Within MS-PBEl, SrAg2Sn3 (P6/mmm) is found to have an average DOS within approximately ±0.2 eV of the Fermi level of 0.401 states/eV per atom.
Zr3S2Se2Te2 (P3m1) was studied in rev-vdW-DF2, where its average DOS within approximately ±0.2 eV of the Fermi level equals 0.242 states/eV per atom.
TiTa2Nb3C3 (R3) was studied in vdW-DF3-opt1, where its average DOS within approximately ±0.2 eV of the Fermi level equals 0.596 states/eV per atom.
Within DFT-r2SCAN, Pt3AuInSn (P3m1) is found to have an average DOS within approximately ±0.2 eV of the Fermi level of 0.385 states/eV per atom, a polarization-averaged intraband plasma energy of 6.670 eV, an ab-plane unscreened plasma frequency of 7.133 eV, a bare c-axis plasma frequency ω_p,c of 5.633 eV, a direction-averaged resistivity scaling figure of merit (ρ_0λ) of 10.11 10⁻¹⁶ Ω m² and a ρ_0λ within the basal plane of 9.242 10⁻¹⁶ Ω m².
Cr7Ge (Pm-3) (-0.5% biaxial strain in the (001) plane) was studied in HISS, where its average DOS within approximately ±0.2 eV of the Fermi level equals 0.451 states/eV per atom, its ΔE vs. the undeformed cell equals 1.176 meV/atom and its mean biaxial stress (tension positive) equals -3.430 GPa.
W5Mo (P4/mmm) (on the lattice of Nb5Mo) was studied in DFT-r2SCAN, where its average DOS within approximately ±0.2 eV of the Fermi level equals 0.467 states/eV per atom.
Within HISS, V2Ru3 (I4/mmm) is found to have an average DOS within approximately ±0.2 eV of the Fermi level of 0.419 states/eV per atom.
Within DFT (LDA), InBiO2 (R-3m) is found to have an average DOS within approximately ±0.2 eV of the Fermi level of 0.148 states/eV per atom.
YErC4 (Cmmm) (on the lattice of LaYC4) was studied in DFT-r2SCAN (remark: doubtful: the cell isn't fully relaxed), where its average DOS within approximately ±0.2 eV of the Fermi level equals 0.646 states/eV per atom, its spin polarization around the Fermi energy equals -59.54 % and its maximum atom-resolved spin moment equals 2.663 Bohr magnetons.
Within DFT-PBEsol, ZrZnPb2 (P4/mmm) (at 1.5 GPa) is found to have an average DOS within approximately ±0.2 eV of the Fermi level of 0.660 states/eV per atom.
Within AM05, Y3Co2Ga (P4/mmm) (-2.25% biaxial strain in the (001) plane) is found to have an average DOS within approximately ±0.2 eV of the Fermi level of 0.604 states/eV per atom, a spin polarization around the Fermi energy of 10.47 % and a maximum atom-resolved spin moment of 0.615 Bohr magnetons.
Within DFT-HSE06, Mg2AuIn (Fm-3m) is found to have an average DOS within approximately ±0.2 eV of the Fermi level of 0.283 states/eV per atom.
TiV2Si2C5 (P3m1) was studied in DFT-HSE06, where its average DOS within approximately ±0.2 eV of the Fermi level equals 0.290 states/eV per atom.
Within SCAN+rVV10, NiGe (P4/nmm) (-1.5% biaxial strain in the (110) plane) is found to have an average DOS within approximately ±0.2 eV of the Fermi level of 0.291 states/eV per atom, a ⟨v_F⟩ of 6.204 10⁵ m/s, a ΔE vs. the undeformed cell of 7.397 meV/atom and a mean biaxial stress (tension positive) of -6.778 GPa.
Within MS-B86bl, V3Zn (Cmmm) is found to have an average DOS within approximately ±0.2 eV of the Fermi level of 0.984 states/eV per atom and a ⟨v_F⟩ of 3.167 10⁵ m/s.
Within HSE03, alpha-Ti (P63/mmc) (+5.4% shear strain between [0001] and [11-20]) is found to have an average DOS within approximately ±0.2 eV of the Fermi level of 0.711 states/eV per atom, a ⟨v_F⟩ of 3.650 10⁵ m/s, a ΔE vs. the undeformed cell of 10.23 meV/atom and a τ of 3.395 GPa.